{"formula": "CaSn5Se6", "sg": "C2/m", "xc": "r²SCAN+rVV10 shifted to the HSE06 gap", "computed excess of the optical onset over the energy gap [eV]": 0.27, "direct absorption onset at α = 10 μm⁻¹ [eV]": 1.20, "optical absorption coefficient for vertical transitions at a wavelength of 589 nm [per μm]": 61, "limiting efficiency of a 0.5-micrometre-thick solar cell based on the direct absorption spectrum [%]": 8.3}